Calculated properties

formula & space group & functional & result \\
\hline
LaLuP$_5$Y$_3$ & Cm, monoclinic & DFT (r2SCAN) & mean interatomic distance between yttrium and its 6 nearest neighbouring atoms 2.863 Å; mean interatomic distance between lanthanum and its 6 nearest neighbouring atoms 2.918 Å \\
BiLa$_3$NP & P2$_1$/m, monoclinic & DFT (r2SCAN) & electronic density of states near the Fermi level (within about 0.4 eV) 0.102 states/eV per atom \\